DFT results

Al3Ru2 (I4/mmm, tetragonal), diffusion of interstitial oxygen / PBEsol on rescaled r²SCAN geometries (remark: not checked against measurements) / migration barrier for diffusion within the (001) plane (without zero-point energy): 0.37 eV / migration barrier for diffusion within the (001) plane (with zero-point energy from r2SCAN): 0.33 eV
tantalum nitride (P-6m2, hexagonal), diffusion of interstitial carbon, stable configuration: substitutional C on the N sublattice plus the ejected N atom / RPBE on rescaled r²SCAN geometries (remark: not checked against measurements; a lower path may have been missed) / migration barrier for diffusion within the (001) plane (without zero-point energy): 2.48 eV / migration barrier for diffusion within the (001) plane (with zero-point energy from r2SCAN): 2.44 eV
AlTiN2 (I41/amd, tetragonal), diffusion of interstitial hydrogen / r2SCAN meta-GGA (remark: not checked against measurements; by separate channels that join only at a higher energy) / migration barrier for diffusion within the (001) plane (without zero-point energy): 0.34 eV / migration barrier for diffusion within the (001) plane (with zero-point energy): 0.25 eV
palladium silicide (P-62m, hexagonal), diffusion of interstitial hydrogen / r²SCAN+rVV10 on rescaled r²SCAN geometries (remark: not checked against measurements) / migration barrier for diffusion within the (001) plane (without zero-point energy): 0.22 eV / migration barrier for diffusion within the (001) plane (with zero-point energy from r2SCAN): 0.14 eV
AlTi2C (P63/mmc, hexagonal), diffusion of interstitial oxygen / r²SCAN+rVV10 on rescaled r²SCAN geometries (remark: not checked against measurements; reaching this path from the most stable site may cost more) / migration barrier for diffusion within the (001) plane (without zero-point energy): 1.45 eV / migration barrier for diffusion within the (001) plane (with zero-point energy from r2SCAN): 1.44 eV
dinickel silicide (Pnma, orthorhombic), diffusion of interstitial oxygen / PBEsol on rescaled r²SCAN geometries (remark: not checked against measurements) / migration barrier for diffusion within the (001) plane (without zero-point energy): 1.25 eV / migration barrier for diffusion within the (001) plane (with zero-point energy from r2SCAN): 1.26 eV
tantalum diboride (P6/mmm, hexagonal), diffusion of interstitial hydrogen / r²SCAN+rVV10 on rescaled r²SCAN geometries (remark: not checked against measurements; the real crystal is probably full of vacancies, unlike this ideal one) / migration barrier for diffusion within the (001) plane (without zero-point energy): 0.43 eV / migration barrier for diffusion within the (001) plane (with zero-point energy from r2SCAN): 0.41 eV
titanium trialuminide (I4/mmm, tetragonal), diffusion of interstitial chlorine / RPBE on rescaled r²SCAN geometries (remark: not checked against measurements) / migration barrier for diffusion within the (001) plane (without zero-point energy): 0.30 eV / migration barrier for diffusion within the (001) plane (with zero-point energy from r2SCAN): 0.27 eV
zirconium diboride (P6/mmm, hexagonal), diffusion of interstitial hydrogen / RPBE on rescaled r²SCAN geometries (remark: not checked against measurements) / migration barrier for diffusion within the (001) plane (without zero-point energy): 0.47 eV / migration barrier for diffusion within the (001) plane (with zero-point energy from r2SCAN): 0.43 eV
Nb2N (P-31m), H migration by the interstitial mechanism / PBEsol on rescaled r²SCAN geometries (remark: not checked against measurements; reaching this path from the most stable site may cost more) / migration barrier for diffusion within the (001) plane (without zero-point energy): 0.61 eV / migration barrier for diffusion within the (001) plane (with zero-point energy from r2SCAN): 0.68 eV
titanium disilicide (Fddd, orthorhombic), diffusion of interstitial hydrogen, a < b < c axis setting / r2SCAN meta-GGA (remark: not checked against measurements) / migration barrier for diffusion within the (001) plane (without zero-point energy): 0.39 eV / migration barrier for diffusion within the (001) plane (with zero-point energy): 0.37 eV
niobium trialuminide (I4/mmm, tetragonal), diffusion of interstitial oxygen / r2SCAN meta-GGA (remark: not checked against measurements) / migration barrier for diffusion within the (001) plane (without zero-point energy): 0.55 eV / migration barrier for diffusion within the (001) plane (with zero-point energy): 0.56 eV